First-principles data

Within revPBE, the (001) C49 titanium disilicide surface (5.3 Å thick film) is found to have an electron work function of 4.32 eV. Experimentally, TiSi2 (Fddd) has a work function of 3.95 eV.